Computed values

tetragonal Rb2CaMgAs2 [No. 115] (lattice fixed to that of Rb2CaMgSb2) was studied in DFT (PBEsol), where its calculated smallest direct gap equals 0.719 eV.

tetragonal LaCuTe [No. 129] (lattice fixed to that of LaAuTe) was studied in HSE06 hybrid DFT, where its calculated band gap equals 0.00 eV.

trigonal InAl2NAs2 [No. 156] was studied in r2SCAN meta-GGA, where its lattice constant a equals 3.859 Å, its lattice constant c equals 9.370 Å, its density equals 4.572 g/cm³, its mean distance to the nearest neighbour equals 2.210 Å, its shortest distance from In to its first shell of neighbours equals 2.313 Å and its longest distance from In to its first shell of neighbours equals 2.313 Å.

As measured, TiN (rock salt (B1), Fm-3m) has a bulk modulus of 288 GPa. Within PET-OMAD-S (machine-learned potential), zinc-blende titanium(III) nitride is found to have a bulk modulus of 204 GPa.

TiSi3C4 [P3m1] was studied in PET-MAD-S 1.6 (machine-learned potential), where its bulk modulus equals 196 GPa.

Within PET-OMat-S (machine-learned potential), monoclinic Ga3Al2Bi5 [No. 5] is found to have a volume of 33.8 Å³ per atom.

Within rev-vdW-DF2, trigonal SnPtS4 [No. 164] is found to have a bulk modulus of 42 GPa.

Within MS0, orthorhombic molybdenum(IV) selenide (MoSe2) [No. 58] is found to have a density of states within about 0.2 eV of the Fermi level of 0.344 states/eV per atom.